DFT results

With GW (G₀W₀@PBE), we obtain for KSnP [P63mc] a calculated band gap of 1.41 eV.